First-principles data

ordered Pb2CdTe2.5Se0.5 (No. 12)
functional: r2SCAN
incompressibility: 45 GPa

ordered Hf0.5Zr0.25Ti0.25Si2 (No. 21)
functional: MACE-MPA-0 (machine-learned potential)
incompressibility: 143 GPa

Ti3Pt2NiAl3 (No. 189)
functional: PET-OMat-S (machine-learned potential)
incompressibility: 146 GPa

BiSb3S2Se4 (No. 6)
functional: rVV10
incompressibility: 36 GPa